Crystal & Space group & System & Theory & Remark & Result \\
\hline
Zr$_{2}$NaAsTe$_{2}$ & R$\bar{3}$m, no. 166 & - & PBEsol & without LO-TO splitting & top optical phonon 254 cm-1 \\
AgNiPt$_{2}$ & - & slab cut parallel to the (11$\bar{2}$0) plane, about 8 Å thick, with Au for the outermost Ag & PBEsol & - & work function 5.1 eV \\